DFT results

substitutional Cl at the O site in low-density amorphous InGaZnO4 (ρ = 5.53 g/cm³), at an O site originally bonded to Ga at 1.87 Å, In at 2.11 Å, In at 2.24 Å, In at 2.42 Å | DD-PBE0 (remark: a learned potential made the glass; not checked against measurements; one site in one model; includes a lasting rearrangement of the glass) | energy of the oxygen vacancy filling reaction with half a molecule of Cl2 (defect charge 0 unfilled and +1 filled, Fermi level at the conduction band minimum, negative if favoured): -0.57 eV | energy of the oxygen vacancy filling reaction with half a molecule of Cl2 (defect charge +2 unfilled and +1 filled, Fermi level at the conduction band minimum, negative if favoured): -1.65 eV